Calculated properties

ordered LaCsSe$_{0.75}$S$_{0.25}$Te in R3m by SG4 → E$_{mix}$ (ref. LaCsSeTe and LaCsSTe, both R3m) 0.955 meV atom⁻¹
La2Cs2SeSTe2 in Pm by HSE06 → E$_{mix}$ (ref. LaCsSeTe and LaCsSTe, both R3m) 1.325 meV atom⁻¹